When MgAg2SiSSe3 (space group Cm) is calculated with SevenNet-0+D3(BJ) (machine-learned potential), the V/N is 23.8 Å^3/atom.

When bismuth on the arsenic site in As2Te3 (space group P-1) (1 in 18) is calculated with HSE06+D3(BJ) (remark: doubtful), the calculated HOMO-LUMO gap is 0.167 eV.

When a (11-20)-oriented surface of sodium yttrium thallium chloride (NaYTl2Cl6) (space group R-3) (7.5 Å film) is calculated with r²SCAN+SOC (remark: doubtful: it includes the strain energy of another functional's geometry), the surface formation energy is 0.27 J/m².

When In substituting for Ge (site 1 of 3) in Ca2Ir3NiGe4 (space group C222) (1 in 12) is calculated with PET-OMat-S (machine-learned potential), the ΔE_sub is 0.76 eV.

When a thin film exposing the (11-20) face of Ca-Cu-Al compound CaCu2Al (about 10 Å thick) is calculated with DFT-HSE06, the work function φ is 3.76 eV.

We ran HSE06+D3(BJ) on Pt2SnSTe3Se2 (space group Cm) (remark: doubtful: it includes the strain energy of another functional's geometry) and found that its E_mix (ref. SnPt2SSe5 and SnPt2STe5, both Cm) is 31.60 meV/atom.

We ran DFT-HSE06 on molybdenum on the niobium site in wolframite NbInO4 (1 in 4) (remark: doubtful: it includes the strain energy of another functional's geometry) and found that its ΔE_sub is 3.54 eV.

We ran DFT-HSE06 on ZrHfPbBaO6 (space group Cm) and found that its Hf–neighbour distance averaged over the 6 closest atoms is 2.078 Å and its Zr–neighbour distance averaged over the 6 closest atoms is 2.105 Å.